First-principles data

Q: What does r2SCAN molecular dynamics give for the recoil ejection of Re from the surface of bare Re(0001) (kick along the outward normal to the Re atom, which has 9 Re-Re bonds to the surface and is outermost, 0.79 nm² cell at 0 K, one trajectory after a recoil of 11.34 eV)?
A: The gain in potential energy (at 15.95 fs) is 1.25 eV, the gain in potential energy (at 33.37 fs) is 3.00 eV, the gain in potential energy (at 49.44 fs) is 4.56 eV, the gain in potential energy (at 71.63 fs) is 6.38 eV, the gain in potential energy (at 98.39 fs) is 8.00 eV and the gain in potential energy (at 125.72 fs) is 9.11 eV.